Rb2BaCrI6 (P21); r²SCAN+rVV10; largest atomic magnetic moment: 3.71 μB; magnetisation μ0M: 0.00 T; magnetic energy difference ΔE = E_other − EFM (lowest-energy other order): -3 meV per magnetic atom
Ba1 Co1 F6 Ra1 (I4mm); DFT (r2SCAN); largest atomic magnetic moment: 2.53 μB; magnetisation μ0M: 0.00 T